Simulation summary

When the FeCo₄Pt (10-10) surface (space group #191) (3.5 Å thin film) is calculated with DFT-PBEsol, the work function Φ is 4.4 eV.

When Pt₃Bi₄Te₂ (space group #157) is calculated with DFT-PBEsol, the density of electronic states g(E) within roughly 0.4 eV on either side of the Fermi level is 0.453 states/eV per atom.

We ran optB86b-vdW on Zr₂AgSe₄ (space group #141) and found that its density of electronic states g(E) within roughly 0.4 eV on either side of the Fermi level is 0.453 states/eV per atom.

We ran DFT-PBEsol on the NaFeH₃ (11-20) surface (space group #194) (7.5 Å thin film) and found that its density of electronic states g(E) within roughly 0.2 eV on either side of the Fermi level is 0.462 states/eV per atom, its spin polarization near the Fermi level is -66.80 % and its largest atomic spin magnetic moment is 1.618 Bohr magnetons.

We ran N12 on a Sb_Bi center in Ti₆ZnBi (space group #187) (1/6 substitution) (remark: doubtful: the average over energy may be far from the value at the Fermi level itself, and can even change the other way) and found that its density of electronic states g(E) within roughly 0.4 eV on either side of the Fermi level is 1.301 states/eV per atom.

When a nanosheet of In₃SeF₇ (space group #156) (2L) is calculated with OFR2 (remark: doubtful), the ionisation energy is 7.2 eV.

We ran DFT-r2SCAN on a neutral v_N center in W₂MoN₃ (space group #5) (calculated in a cell of 36 atoms) and found that its density of electronic states g(E) within roughly 0.4 eV on either side of the Fermi level is 0.476 states/eV per atom.

We ran PBEsol+D3 on InSn₅GaBi (space group #123) (remark: doubtful: it includes the strain energy of another functional's geometry) and found that its heat of formation is 0.0 eV per atom.

We ran DFT-HSE06 on ordered AgZnAl₀.₇₅Ga₀.₂₅Te₃ (space group #1) and found that its ρ_calc is 5.428 g/cm3, its mean nearest-neighbour (NN) spacing is 2.644 angstrom, its unit-cell edge length a is 7.683 angstrom, its length of lattice vector b is 9.806 angstrom, its c lattice constant is 9.805 angstrom and its mean separation ⟨d⟩ between gallium and its 4 closest neighbors is 2.654 angstrom.

We ran DFT-PBEsol on Cs₂ReFBr₅ (space group #107) (remark: not the ground state) and found that its largest atomic spin magnetic moment is 1.510 Bohr magnetons.

When Zr₂WSi₂ (space group #127) is calculated with DFT-HSE06, the bulk modulus B is 187 GPa.

When the (010) surface of Li2O (space group Pnma) (4.6 Å film) is calculated with HSE12s, the calculated E_g^dir is 3.789 eV.

We ran DFT-HSE06 on RuIr₃Si₂ (space group #26) and found that its density of electronic states g(E) within roughly 0.4 eV on either side of the Fermi level is 0.318 states/eV per atom.

When the (001) surface of Ba2Ca3Ag2 (space group C2/m) (8.8 Å film) is calculated with DFT-r2SCAN, the surface energy σ is 0.5 J/m^2.

When Sc₅GaN₆ (space group #12) is calculated with HSEsol, the calculated E_g^dir is 2.369 eV.

When the Cu₂SiSeTe₂ (010) surface (space group #36) (10.5 Å thin film) is calculated with BEEF-vdW (remark: doubtful: the gap is so narrow that the bands may be crossed or inverted), the calculated energy gap is 0.1 eV.